DFT results

Task: estimate the DFT-HSE06 result for a (010)-oriented PtPdIn surface (C2/m) (6.2 Å slab).
Answer: electron work function 4.59 eV

Task: estimate the DFT-r2SCAN result for the (010) surface of In2AlF6 (C2/m) (7.2 Å film).
Answer: average nearest-neighbor distance 1.873 angstrom, film thickness t from the outermost nuclear positions 5.915 angstrom and shortest interatomic distance 1.785 angstrom

Task: estimate the DFT-r2SCAN result for a Cr-for-Mn substitution in MnPtPd2 (P4/mmm) (1 in every 8 substituted).
Answer: electronic density of states near the Fermi level (within about 0.4 eV) 0.845 states/eV per atom, spin polarization near the Fermi level 1.05 %, cell spin magnetic moment 37.3 μB and maximum site-projected spin moment 4.235 μB

Task: estimate the DFT-r2SCAN result for a Sb-for-Ge substitution in Li2PbGeCl6 (R3) (1 in every 4 substituted).
Answer: ΔE_sub 1.68 eV

Q: What does DFT-PBEsol give for a Hf-for-In substitution in thortveitite-type In2Si2O7 (1 in every 6 substituted)?
A: The ΔE_sub is -3.77 eV.

Task: estimate the DFT-HSE06 result for a (100)-oriented ordered MnP0.5As0.5 surface (Pmn2_1) (9.7 Å slab).
Answer: electronic density of states near the Fermi level (within about 0.2 eV) 0.314 states/eV per atom, spin polarization near the Fermi level -15.53 % and maximum site-projected spin moment 3.602 μB

Q: What does DFT (LDA) give for Ta substituting for Zr (site 1 of 2) in HfZr6In (P-6m2) (8.33% Ta)?
A: The electronic density of states near the Fermi level (within about 0.4 eV) is 1.059 states/eV per atom.

Task: estimate the DFT-HSE06 result for the (101) surface of FePt5 (P4/mmm) (8.0 Å film) (remark: doubtful).
Answer: electron work function 5.13 eV

Task: estimate the DFT-r2SCAN result for a neutral La-site vacancy (14-fold site) in La5Ag2Sn (I4/mcm) (32-atom supercell).
Answer: average nearest-neighbor outward relaxation at the defect site -0.060 angstrom and largest host-atom relaxation distance 0.210 angstrom

Task: estimate the r2SCAN+rVV10 result for Rb5SrK2Zn4Ge4 (P1) (middle pair) (remark: doubtful).
Answer: theoretical widest DOS gap near the Fermi level EF 0.251 eV

Q: What does DFT-HSE06 give for Si substituting for Al in Y3RhIn2Al3 (P31m) (1 in 9)?
A: The ΔE_sub is 0.22 eV.

Task: estimate the DFT-HSE06 result for Mg2Cd3SSe4 (R3m).
Answer: atomic volume 27.2 Å^3/atom

Task: estimate the r2SCAN+rVV10 result for a neutral Ta antisite on the Cr site in Ta4MoCr (P4/mmm) (24-atom supercell).
Answer: electronic density of states near the Fermi level (within about 0.4 eV) 0.983 states/eV per atom

Task: estimate the mTASK result for a nanosheet of HfS2 (R-3m) (2-layer stack).
Answer: conduction band minimum below the vacuum level 4.59 eV

Q: What does HSE06+D3(BJ) give for a neutral S antisite on the N site (site 2 of 3) in VS2N3Br2 (P-1) (32-atom supercell)?
A: The cell spin magnetic moment is 1 μB.

Q: What does MS0 give for La3LuNi4Sn2 (Amm2) (remark: doubtful: it includes the strain energy of another functional's geometry)?
A: The ΔH_mix relative to La2Ni2Sn (P4/mbm) and Lu2Ni2Sn (P4/mbm) is 12.88 meV/atom.

Q: What does DFT-PBEsol give for BaCaIrGa (R3m) (remark: without LO-TO splitting)?
A: The highest phonon wavenumber at q = 0 (without LO–TO splitting) is 220 cm^-1.

Q: What does DFT-r2SCAN give for K4Hf3TiS8 (R-3m)?
A: The electronic density of states near the Fermi level (within about 0.4 eV) is 0.472 states/eV per atom and the ΔH_mix relative to KHfS2 (R-3m) and KTiS2 (R-3m) is -10.37 meV/atom.

Task: estimate the DFT-PBEsol result for a neutral Ni-site vacancy (next to 7 Fe, 4 Ni and 1 Si) in Fe5Ni6Si (C2/m) (24-atom supercell).
Answer: electronic density of states near the Fermi level (within about 0.4 eV) 0.880 states/eV per atom, spin polarization near the Fermi level -32.34 %, cell spin magnetic moment 29.9 μB and maximum site-projected spin moment 2.520 μB

Q: What does DFT-HSE06 give for a Sr-for-Ca substitution in CaMnF6 (P312) (1 in every 6 substituted)?
A: The theoretical widest DOS gap near the Fermi level EF is 5.540 eV, the theoretical E_LUMO − E_HOMO is 5.540 eV, the cell spin magnetic moment is 18 μB and the maximum site-projected spin moment is 2.648 μB.

Q: What does vdW-DF2 give for a (010)-oriented La3Ni4Ga2 surface (C2/m) (8.4 Å slab) (remark: doubtful: it includes the strain energy of another functional's geometry)?
A: The surface energy is 0.83 J m⁻².

Task: estimate the SCAN result for a neutral native Bi interstitial in InBi2Te4 (R-3m) (pure-element reservoirs, 28-atom supercell) (remark: doubtful: it includes the strain energy of another functional's geometry).
Answer: energy of formation 1.39 eV

Q: What does DFT-r2SCAN give for a (010)-oriented MgPb2SnSe4 surface (C2/m) (10.4 Å slab)?
A: The ionisation energy is 4.52 eV.

Q: What does MACE-MPA-0 (machine-learned potential) give for the (110) surface of HfZrBi (I4mm) (10.6 Å film)?
A: The surface energy is 1.06 J m⁻².

Task: estimate the DFT-r2SCAN result for Co2Ga3Sn (Fmm2).
Answer: mean interatomic distance between gallium and its 15 nearest neighbouring atoms 3.027 angstrom

Task: estimate the DFT-PBEsol result for a Bi-for-Te substitution in Ga4SnSb2Te (I-42m) (1 in every 4 substituted).
Answer: ΔE_sub 0.81 eV

Task: estimate the r2SCAN+rVV10 result for a Mo-for-Ti substitution in 1T-TiSe2 (1 in every 9 substituted).
Answer: a 3.529 angstrom, unit-cell edge length c 6.110 angstrom, average distance from the dopant site to its 6 nearest neighbors 2.579 angstrom and change in average atomic volume -0.256 %

Q: What does DFT-PBEsol give for SrY2S3 (P-3m1)?
A: The softest optical mode frequency at q = 0 (negative if unstable) is 107.9 cm^-1.

Task: estimate the PBEsol+DMFT result for the (100) surface of Sr2CoTcO6 (I4/m) (5.5 Å film) (remark: not the ground state).
Answer: highest long-lived on-site d-electron moment in the paramagnetic (PM) phase 2.782 μB and largest instantaneous d-shell magnetic moment 2.835 μB

Q: What does revTPSS give for a Hf-for-Pb substitution in PbSe2 (I4/mcm) (1 in every 8 substituted) (remark: doubtful: it includes the strain energy of another functional's geometry)?
A: The ΔE_sub is -1.11 eV.

Q: What does DFT-HSE06 give for Ba2ZnBiSb (Cmc21)?
A: The ΔEf is -0.93 eV/atom.

Task: estimate the MACE-MPA-0 (machine-learned potential) result for Zr3N (R-3c) (remark: without LO-TO splitting).
Answer: highest phonon wavenumber at q = 0 (without LO–TO splitting) 471 cm^-1